DFT results

Ga3Al2AsSb4 (space group Imm2); PET-OMAD-S (machine-learned potential) (remark: without LO-TO splitting); top optical phonon: 336 cm-1
Sb₄Se₃Te₃ (space group C2/m); SevenNet-l3i5+D3(BJ) (machine-learned potential) (remark: without LO-TO splitting); top optical phonon: 193 cm-1